Simulation summary

We ran G0W0@ωB97X-D3(BJ)//ωB97X-D3(BJ) on gaseous SiCl3Br (name: bromotrichlorosilane) (remark: not checked against measurements) and found that its vertical ionization energy from occupied level 8 (counted from the HOMO, degenerate levels as one) is 24.8 eV, its vertical ionization energy from occupied level 9 (counted from the HOMO, degenerate levels as one) is 25.8 eV and its vertical ionization energy from occupied level 10 (counted from the HOMO, degenerate levels as one) is 27.0 eV. When gaseous SnF2Br2 (name: dibromodifluorotin) is calculated with G0W0@ωB97X-D3(BJ)//ωB97X-D3(BJ) (remark: not checked against measurements), the vertical ionization energy from occupied level 8 (counted from the HOMO, degenerate levels as one) is 18.3 eV, the vertical ionization energy from occupied level 9 (counted from the HOMO, degenerate levels as one) is 25.3 eV and the vertical ionization energy from occupied level 10 (counted from the HOMO, degenerate levels as one) is 36.1 eV. We ran G0W0@ωB97X-D3(BJ)//ωB97X-D3(BJ) on gaseous SbCl2(OtBu) (name: (tert-butoxo)dichloroantimony) (remark: not checked against measurements) and found that its vertical ionization energy from occupied level 8 (counted from the HOMO, degenerate levels as one) is 13.3 eV, its vertical ionization energy from occupied level 9 (counted from the HOMO, degenerate levels as one) is 13.6 eV, its vertical ionization energy from occupied level 10 (counted from the HOMO, degenerate levels as one) is 13.7 eV, its vertical ionization energy from occupied level 11 (counted from the HOMO, degenerate levels as one) is 14.3 eV, its vertical ionization energy from occupied level 12 (counted from the HOMO, degenerate levels as one) is 15.6 eV and its vertical ionization energy from occupied level 13 (counted from the HOMO, degenerate levels as one) is 16.0 eV. We ran G0W0@ωB97X-D3(BJ)//ωB97X-D3(BJ) on gaseous InMe2(GeH3) (name: (germyl)dimethylindium) (remark: not checked against measurements) and found that its vertical ionization energy from occupied level 8 (counted from the HOMO, degenerate levels as one) is 24.1 eV. We ran G0W0@ωB97X-D3(BJ)//ωB97X-D3(BJ) on gaseous InMe2(CH2SiMe3) (name: dimethyl(trimethylsilylmethyl)indium) (remark: not checked against measurements) and found that its vertical ionization energy from occupied level 8 (counted from the HOMO, degenerate levels as one) is 14.2 eV, its vertical ionization energy from occupied level 9 (counted from the HOMO, degenerate levels as one) is 14.5 eV, its vertical ionization energy from occupied level 10 (counted from the HOMO, degenerate levels as one) is 15.4 eV, its vertical ionization energy from occupied level 11 (counted from the HOMO, degenerate levels as one) is 20.7 eV, its vertical ionization energy from occupied level 12 (counted from the HOMO, degenerate levels as one) is 21.3 eV and its vertical ionization energy from occupied level 13 (counted from the HOMO, degenerate levels as one) is 22.0 eV. When gaseous Ge(NH2)2 (name: diamidogermanium) is calculated with G0W0@ωB97X-D3(BJ)//ωB97X-D3(BJ) (remark: not checked against measurements), the vertical ionization energy from occupied level 8 (counted from the HOMO, degenerate levels as one) is 25.9 eV and the vertical ionization energy from occupied level 9 (counted from the HOMO, degenerate levels as one) is 26.6 eV. We ran G0W0@ωB97X-D3(BJ)//ωB97X-D3(BJ) on gaseous SeCl(NH2) (name: amidochloroselenium) (remark: not checked against measurements) and found that its vertical ionization energy from occupied level 8 (counted from the HOMO, degenerate levels as one) is 21.5 eV, its vertical ionization energy from occupied level 9 (counted from the HOMO, degenerate levels as one) is 25.4 eV and its vertical ionization energy from occupied level 10 (counted from the HOMO, degenerate levels as one) is 28.3 eV. We ran G0W0@ωB97X-D3(BJ)//ωB97X-D3(BJ) on gaseous SnBr3I (name: tribromoiodotin) (remark: not checked against measurements) and found that its vertical ionization energy from occupied level 8 (counted from the HOMO, degenerate levels as one) is 24.3 eV and its vertical ionization energy from occupied level 9 (counted from the HOMO, degenerate levels as one) is 24.9 eV. We ran G0W0@ωB97X-D3(BJ)//ωB97X-D3(BJ) on gaseous AlMe2(dmae) (name: (2-dimethylaminoethoxo)dimethylaluminium) (remark: not checked against measurements) and found that its vertical ionization energy from occupied level 8 (counted from the HOMO, degenerate levels as one) is 13.4 eV, its vertical ionization energy from occupied level 9 (counted from the HOMO, degenerate levels as one) is 13.5 eV, its vertical ionization energy from occupied level 10 (counted from the HOMO, degenerate levels as one) is 14.2 eV, its vertical ionization energy from occupied level 11 (counted from the HOMO, degenerate levels as one) is 14.6 eV, its vertical ionization energy from occupied level 12 (counted from the HOMO, degenerate levels as one) is 14.9 eV and its vertical ionization energy from occupied level 13 (counted from the HOMO, degenerate levels as one) is 15.7 eV. We ran G0W0@ωB97X-D3(BJ)//ωB97X-D3(BJ) on gaseous InMe(NMe2)2 (name: bis(dimethylamido)(methyl)indium) (remark: not checked against measurements) and found that its vertical ionization energy from occupied level 8 (counted from the HOMO, degenerate levels as one) is 13.9 eV, its vertical ionization energy from occupied level 9 (counted from the HOMO, degenerate levels as one) is 14.7 eV, its vertical ionization energy from occupied level 10 (counted from the HOMO, degenerate levels as one) is 15.0 eV, its vertical ionization energy from occupied level 11 (counted from the HOMO, degenerate levels as one) is 15.3 eV, its vertical ionization energy from occupied level 12 (counted from the HOMO, degenerate levels as one) is 16.0 eV and its vertical ionization energy from occupied level 13 (counted from the HOMO, degenerate levels as one) is 19.5 eV. When gaseous InMe2I (name: iododimethylindium) is calculated with G0W0@ωB97X-D3(BJ)//ωB97X-D3(BJ) (remark: not checked against measurements), the vertical ionization energy from occupied level 8 (counted from the HOMO, degenerate levels as one) is 22.0 eV and the vertical ionization energy from occupied level 9 (counted from the HOMO, degenerate levels as one) is 24.7 eV. When gaseous AlH2(OtBu) (name: (tert-butoxo)dihydridoaluminium) is calculated with G0W0@ωB97X-D3(BJ)//ωB97X-D3(BJ) (remark: not checked against measurements), the vertical ionization energy from occupied level 8 (counted from the HOMO, degenerate levels as one) is 14.3 eV, the vertical ionization energy from occupied level 9 (counted from the HOMO, degenerate levels as one) is 15.6 eV, the vertical ionization energy from occupied level 10 (counted from the HOMO, degenerate levels as one) is 16.2 eV, the vertical ionization energy from occupied level 11 (counted from the HOMO, degenerate levels as one) is 18.8 eV, the vertical ionization energy from occupied level 12 (counted from the HOMO, degenerate levels as one) is 22.6 eV and the vertical ionization energy from occupied level 13 (counted from the HOMO, degenerate levels as one) is 24.9 eV. We ran G0W0@ωB97X-D3(BJ)//ωB97X-D3(BJ) on gaseous SiMeCl3 (name: trichloro(methyl)silane) (remark: not checked against measurements) and found that its vertical ionization energy from occupied level 8 (counted from the HOMO, degenerate levels as one) is 23.4 eV, its vertical ionization energy from occupied level 9 (counted from the HOMO, degenerate levels as one) is 25.4 eV and its vertical ionization energy from occupied level 10 (counted from the HOMO, degenerate levels as one) is 26.4 eV. We ran G0W0@ωB97X-D3(BJ)//ωB97X-D3(BJ) on gaseous InH2Et (name: ethyldihydridoindium) (remark: not checked against measurements) and found that its vertical ionization energy from occupied level 8 (counted from the HOMO, degenerate levels as one) is 20.0 eV, its vertical ionization energy from occupied level 9 (counted from the HOMO, degenerate levels as one) is 23.6 eV, its vertical ionization energy from occupied level 10 (counted from the HOMO, degenerate levels as one) is 24.3 eV and its vertical ionization energy from occupied level 11 (counted from the HOMO, degenerate levels as one) is 24.5 eV. We ran G0W0@ωB97X-D3(BJ)//ωB97X-D3(BJ) on gaseous Zn(OEt)2 (name: diethoxozinc) (remark: not checked against measurements) and found that its vertical ionization energy from occupied level 8 (counted from the HOMO, degenerate levels as one) is 15.2 eV, its vertical ionization energy from occupied level 9 (counted from the HOMO, degenerate levels as one) is 15.4 eV, its vertical ionization energy from occupied level 10 (counted from the HOMO, degenerate levels as one) is 16.0 eV, its vertical ionization energy from occupied level 11 (counted from the HOMO, degenerate levels as one) is 16.1 eV, its vertical ionization energy from occupied level 12 (counted from the HOMO, degenerate levels as one) is 17.6 eV and its vertical ionization energy from occupied level 13 (counted from the HOMO, degenerate levels as one) is 17.6 eV. We ran G0W0@ωB97X-D3(BJ)//ωB97X-D3(BJ) on gaseous ZnH(SiMe3) (name: hydrido(trimethylsilyl)zinc) (remark: not checked against measurements) and found that its vertical ionization energy from occupied level 8 (counted from the HOMO, degenerate levels as one) is 16.9 eV, its vertical ionization energy from occupied level 9 (counted from the HOMO, degenerate levels as one) is 21.9 eV and its vertical ionization energy from occupied level 10 (counted from the HOMO, degenerate levels as one) is 22.8 eV.